DFT results

r2SCAN ΔSCF on HSE06 geometries predicts that an O atom (bonded to 2 Si at 1.62 to 1.66 Å with an angle of 136°; 3.6 Å from the defect's centre; 0.5 Å into the amorphous SiO2 from the interface) at a Si dangling bond (backed by three Si, a centre of the Pb family) (charge 0; spin moment 1 μB; 1.1 Å into the Si from the interface) in a stack of SiO2 on Si(111) (remark: atoms' shifts narrowly missed their lab check; one small model of the interface; the mean of any spin-split line) has a core-level O 1s binding-energy shift (relative to the same atom without the defect) of -0.03 eV.